Simulation summary

Compound	Symmetry	Method	Remark	Result
tetragonal BaK$_2$S$_2$	I4/mmm, no. 139	PBEsol+D3(BJ)	-	m$_h$* (harmonic average over directions) 6.043 m₀
orthorhombic Al$_2$B$_3$N$_4$P	Imm2, no. 44	DFT (r2SCAN)	doubtful	m$_h$* (harmonic average over directions) 0.413 m₀
Sr2Y2AgAuSe2Te4	Amm2	HLE16	-	m$_h$* (harmonic average over directions) 0.508 m₀
monoclinic CdCsLiO$_2$	C2/m, no. 12	hybrid DFT (HSE06)	doubtful	m$_h$* (harmonic average over directions) 2.174 m₀
hexagonal KLiS	P$\bar{6}$m2, no. 187	BLYP	doubtful	m$_h$* (harmonic average over directions) 1.239 m₀
HgZnSTe	I212121	r²SCAN+SOC	-	m$_h$* (harmonic average over directions) 0.156 m₀
orthorhombic Be$_3$CdS$_3$Se	Pmm2, no. 25	PBEsol+D3(BJ)-ATM	-	m$_h$* (harmonic average over directions) 0.480 m₀; isotropic shear modulus μ (Hill approximation) 43.16 GPa; Young's modulus E in the Hill approximation 111.0 GPa; Hill-averaged Poisson ratio 0.286; longitudinal acoustic velocity (polycrystalline average) 6.064 km/s
tetragonal I$_3$K$_2$Na	I4/mmm, no. 139	DFT (LDA)	-	m$_h$* (harmonic average over directions) 0.860 m₀; isotropic shear modulus μ (Hill approximation) 8.08 GPa; Young's modulus E in the Hill approximation 21.24 GPa; second-order elastic constant C$_{11}$ 29.32 GPa; second-order elastic constant C$_{12}$ 22.32 GPa